Calculations on F migration by the interstitial mechanism in Cu (Fm-3m) with RPBE on rescaled r2SCAN geometries (remark: not checked against measurements) yield an Em (3D diffusion, without ZPE) of 0.16 eV and an Em for 3D diffusion (incl. r2SCAN ZPE) of 0.14 eV.
Calculations on cubic zinc-blende Al0.75Sc0.25N with Ge substituted on 6.25% of the cation sites and 2.08% of the cation sites left vacant for charge compensation (stress-free, one quasi-random Al32Sc12Ge3N48 cell) with PBEsol (remark: not checked against measurements) yield a relative energy (wurtzite phase = 0) of 93.8 meV per formula unit.
Calculations on a substrate-free film of 6 cation layers cut parallel to (10-10) from a wurtzite-type ZnO crystal (P63mc) (2×1 cell, with 2 HCl taken up on each face per 34 Å² cell) with PBEsol on r2SCAN+rVV10 geometries (remark: not checked against measurements) yield a surface energy per unit area (mean of both faces, relative to the crystal and free HCl at 0 K) of -0.67 J/m2, a formation energy from bulk wurtzite (P63mc) and free HCl molecules at 0 K of -116.5 meV per cation and an adsorption energy per HCl relative to the bare film (negative if favorable) of -1.747 eV.
Calculations on a pair of neutral Kr and Au atoms in vacuum (lowest electronic state found, head-on collision, by centre-of-mass energy) with scalar-relativistic r2SCAN (remark: not checked against measurements) yield a turning-point distance for a collision energy of 1 eV of 2.227 Å, a turning-point distance for a collision energy of 3 eV of 1.996 Å, a turning-point distance for a collision energy of 10 eV of 1.728 Å, a turning-point distance for a collision energy of 30 eV of 1.475 Å, a turning-point distance for a collision energy of 100 eV of 1.194 Å and a turning-point distance for a collision energy of 300 eV of 0.953 Å.
With detailed balance with unit sticking on optB88-vdW//rev-vdW-DF2, we obtain for PtO2 adsorbed on the Pt(111) surface (remark: the same calculation in rev-vdW-DF2 missed its lab check on binding energies) a log10 k_des(200 °C) in s⁻¹ of -13.7, a log10 k_des(300 °C) in s⁻¹ of -8.4 and a log10 k_des(400 °C) in s⁻¹ of -4.6.
Calculations on a Ga atom (neighbours O at 1.83, 1.86, 1.90 and 1.91 Å; nearest metal In at 3.23 Å) in amorphous InGaZnO_x (In/Ga/Zn molar ratio 3/1/2) (defect-free, quenched sample 5) with r2SCAN ΔSCF (remark: not checked against measurements; a learned potential made the glass) yield a Ga 2p core-level shift (CLS) from the mean Ga binding energy in the pristine film of -0.07 eV.
With r2SCAN on r2SCAN+rVV10 geometries, we obtain for the reaction Si-O + H2 → Si-H + H-O of one molecule with one Si-O bond in H-free amorphous silicon oxycarbide with 9 at.% C (Si42C10O64 model) (lowest found in a search over such bonds) (remark: the same calculation in r2SCAN+rVV10 missed its lab check on reaction energies; the glass is a bond-switching model) an energy of reaction from the separated gas molecule and glass, negative when energetically favored of -0.37 eV.
Calculations on gaseous Zn(OSiMe3)2 with PBE0-D3(BJ) yield a molecular dipole moment of 0.96 D, an energy of the highest occupied molecular orbital of -7.66 eV, a computed HOMO-LUMO separation of 6.70 eV, a zero-point vibrational energy of 604.1 kJ/mol, a standard molar entropy S°_m(298 K) of 610 J/(mol K) and a harmonic vibrational frequency of the most intense IR band of 994 cm^-1.
With rev-vdW-DF2//r2SCAN+rVV10, we obtain for the reaction MoCl5 → MoCl4* + Cl* at a full inhibitor layer of (dimethylamino)trimethylsilane (bound by SiMe3(NMe2) + H* → SiC3H9* + C2H7N; 3.0 per nm²), less one molecule per cell, on m-ZrO2(-111) hydroxylated with 4.5 bridging OH nm⁻² (1.33 nm² cell) (remark: not checked against measurements) an energy of the transition state with respect to the separated reactants of -1.19 eV, an activation barrier relative to the adsorbed state of 0.48 eV and a change in transition-state energy due to the inhibitor (inhibited − uninhibited, most favorable site on each) of 1.28 eV.
Calculations on an O vacancy with added SH near the interface of amorphous SiO2 on amorphous InGaZnO4 (model 2) (0.5 Å into the amorphous InGaZnO4 from interface 1) with HISS (remark: one site in one model; includes a wider rearrangement of the stack; the passivant doesn't stay bonded at the defect; not checked against measurements) yield a binding energy (positive if bound) relative to a free SH radical, charge +1 before and after of 4.57 eV and an E_bind relative to a free SH radical (Fermi energy at the CBM of amorphous InGaZnO4, positive for exothermic binding) of 4.11 eV.
With HSE06 ΔSCF on r2SCAN+rVV10 geometries, we obtain for a surface O atom (bonded to Si, and to W of the adsorbate; accepting an H bond from O; 0.3 Å above the adsorbate-free surface's top heavy atom) beside reacted W(NtBu)2(NMe2)2 (turned into C12H31N4W (with H from the slab, on O)) on (0001) surface of α-quartz (SiO2) with 9.7 geminal silanol groups per nm² (coverage 0.70 per nm²) (remark: its lab check passed, but had no case like this; other products may be lower) an O 1s BE (vs. E_vac of the adsorbate-free surface, one-point calibration to experiment) of 536.26 eV and an oxygen 1s core-electron binding energy shift (ΔCEBE) from the same level in the substrate of -1.72 eV.
Calculations on the band of the torsion of OH bonded to Al (mixed with the torsion of OH2 bonded to Al; one mode per cell) on AlN(0001) with a full mixed monolayer on the first-layer Al atoms (75% OH, 25% H2O) (1.0 nm² cell) with PBEsol (remark: not checked against measurements; the slab has an unscreened polarization field) yield an IR intensity per cell from the dynamic dipole normal to the surface of 0.1 km/mol.